Calculated properties

HSE predicts that V$_{2}$B in I4/mcm, tetragonal (at p = 5 GPa) has an electronic DOS in a window of about ±0.2 eV centered on the Fermi energy of 0.385 states/eV per atom. LDA (VWN) gives B19 TiAu martensite an electronic DOS in a window of about ±0.2 eV centered on the Fermi energy of 1.270 states/eV per atom and an avg. Fermi velocity v$_{F}$ of 2.585 10⁵ m/s. GGA-PBEsol gives Mg$_{2}$HgSSe$_{2}$ in Cmc2$_{1}$, orthorhombic an average electron effective mass of 0.17 m_e. LDA (VWN) gives GdPd$_{2}$Si$_{2}$ in I4/mmm, tetragonal (-4.5% [001] uniaxial strain) a net magnetization of 1.41 Bohr magnetons per atom. r²SCAN+SOC predicts that CaAgZnSi$_{2}$ in C2, monoclinic has a formation energy per atom of -0.34 eV per atom. PBEsol+D3 predicts that SiBiSe$_{3}$ in R$\bar{3}$, rhombohedral has a hole effective mass m$_{h}$* harmonically averaged over directions of 0.699 m_e. r²SCAN predicts that V$_{4}$TaC$_{5}$ in I4/m, tetragonal has a formation energy per atom of -0.59 eV per atom. HSE predicts that LaNi$_{3}$PtAl$_{6}$ in Amm2, orthorhombic (with the lattice vectors of LaNi$_{3}$PtGa$_{6}$) has a calculated band gap of 0.00 eV.